According to rSCAN, Cu2AgSn (Fm-3m, #225) (keeping the Cu2NiSn lattice) has a calculated energy gap of 0.0 eV. At the rev-vdW-DF2 level, Pb3Ge7 (R3m) (on the lattice of Sn3Ge7) shows an electronic density of states near the Fermi level (within about 0.2 eV) of 0.147 states/eV per atom. According to r2SCAN, FePtNi2 (P3m1, #156) has a magnetic moment per atom of 1.2 Bohr magnetons per atom. At the PW91 level, Hg4TeSeS2 (Cm) shows a calculated energy gap of 0.0 eV. At the LAK level, ordered SnS0.5Se0.5 (R-3m, #166) (under biaxial strain of -0.5% in the (11-20) plane) shows an E_strained − E_unstrained of 0.397 meV atom⁻¹ and an average in-plane stress (tensile positive) of -0.463 GPa. At the PBEsol level, rock-salt titanium carbide shows a cell parameter a of 4.293 angstrom, a density ρ of 5.026 g/cm3 and a mean NN distance of 2.147 angstrom. Experiment gives it a = 4.315 Å (NaCl type (B1)) and a density of 4.94 g/cm³ (theoretical density). At the r2SCAN+D3(BJ) level, LaYAl2O6 (I-42m, #121) ((100)-plane biaxial strain: +3%, cell clamped out of plane) shows a hole eff. mass (directional harmonic avg.) of 1.007 m_0, an E_strained − E_unstrained of 29.14 meV atom⁻¹ and an average in-plane stress (tensile positive) of 13.92 GPa. According to SevenNet-l3i5 (machine-learned potential), RbLaZr2O6 (P4/mmm, #123) has a lowest Γ-point phonon frequency excluding acoustic modes (imaginary reported as negative) of -106.9 1/cm.